Simulation summary

formula & symmetry & functional & remark & energy of mixing from Cr2ZnN and Hf2ZnN in the P63/mmc structure [meV/atom] \\
\hline
Hf$_{5}$Cr$_{3}$Zn$_{4}$N$_{4}$ & Cm & DFT (PBEsol) & doubtful: the cell and its end members may not have kept one structure & 37.69 \\